formula & space group & system & theory & remark & result \\
\hline
HZO & Pc & vacant oxygen site neighboring hafnium-site strontium, polar orthorhombic phase, alternating Hf/Zr (001) layers, charge state -1, S = 1/2, O site coordinated by 2 Hf and 1 Zr (average distance 2.11 Å), approximately C1 symmetry & HSE & - & net spin on all the Hf atoms 0.17 electrons; net spin on all the O atoms 0.31 electrons; net spin on all the Sr atoms 0.16 electrons; net spin on all the Zr atoms 0.36 electrons \\
alpha-alumina & R$\bar{3}$c & copper interstitial defect neighboring oxygen-site nitrogen, charge +2, spin 1, about C1 symmetry, nucleus: O with 1 Cu at 1.93 Å and 4 Al at 1.93 to 2.09 Å, 1.93 Å from the atom with the most spin, mean of 2 alike & HSE & - & principal ¹⁷O hyperfine value (smallest in size) -10.0 MHz; principal ¹⁷O hyperfine value (middle in size) -11.1 MHz; principal ¹⁷O hyperfine value (largest in size) -48.1 MHz; core-polarization part of the isotropic ¹⁷O hyperfine coupling 10.1 MHz \\
CH$_{3}$CH$_{2}$OH* decomposition to CH$_{3}$CHOH* and H* on the (0001) face of ruthenium carrying 2.5 acetylacetonate groups per square nanometer & - & 1.59 nm² cell, acac: acetylacetonate & harmonic transition-state theory on r²SCAN+rVV10//rev-vdW-DF2 & the same calculation in rev-vdW-DF2 missed its lab check on clean surfaces' barriers; any barrier to entering the layer is left out & log10 of the reaction probability per collision from the gas (300 °C, if the layer doesn't block it) -2.6 \\
wurtzite ZnO & P63mc & interstitial N, charge 0, spin 1/2, about Cs symmetry, nucleus: Zn with 4 O at 1.93 to 1.97 Å, 2.69 Å from the atom with the most spin, mean of 2 alike & HSE & the isotropic part lacks core polarization & principal ⁶⁷Zn hyperfine value (smallest in size) 8.93 MHz; principal ⁶⁷Zn hyperfine value (middle in size) 9.35 MHz; principal ⁶⁷Zn hyperfine value (largest in size) 15.5 MHz \\
amorphous SiOC (9 at.% C, no H, modeled as Si$_{42}$C$_{10}$O$_{64}$) & - & reaction Si-C + HCl → Si-Cl + H-C of one molecule with one Si-C bond, at one 1.88 Å bond picked for a low transition state, with the attacked Si bonded to 2 O and 2 C, and the leaving C to 4 Si at angles of 87°, 109° and 139° to the bond, before the molecule comes & r²SCAN+rVV10 & the glass is a bond-switching model & Bader charge of the attacked Si 3.02 e; Bader charge of the leaving C -2.75 e \\
gaseous SbCl2(OSiMe3)⁺ & - & doublet, cation of: dichloro(trimethylsiloxo)antimony & ωB97X-D3(BJ) & - & Hirshfeld charge on the Sb atom 0.67 e; least positive Hirshfeld charge on one Cl atom -0.12 e; most positive Hirshfeld charge on one Cl atom -0.11 e; Hirshfeld charge on the trimethylsiloxo ligand 0.56 e; Hirshfeld spin population on the Sb atom 0.00; Hirshfeld spin population on each Cl atom 0.00 \\
a-HfO$_{2}$/a-Al$_{2}$O$_{3}$ interface with a nearby oxygen vacancy & - & 3-coordinated site (all Hf) in amorphous HfO$_{2}$, 3.0 Å away from interface 1 & HSE & one site in one model & net spin moment (charge state +1) 1 μB; shortest distance across the vacancy, Hf-Hf (charge state +1) 3.29 Å; largest Hirshfeld spin of one atom, on Hf (charge state +1) 0.27 μB \\
dissociation of adsorbed SiH$_{3}$Cl into SiH$_{2}$Cl* and H* on Si-terminated TaSi$_{2}$(10$\bar{1}$2) bearing 3.9 N(CH$_{3}$)$_{2}$ per nm² & - & supercell area of 1.53 nm² & r²SCAN+rVV10//rev-vdW-DF2 & the same calculation in rev-vdW-DF2 missed its lab check on clean surfaces' barriers; the saddle has no imaginary mode on a rigid slab; the layer rearranges into a higher form than its reference, and a lower one may exist; any barrier to entering the layer is left out & energy of the transition state relative to the gas-phase reactant -0.14 eV \\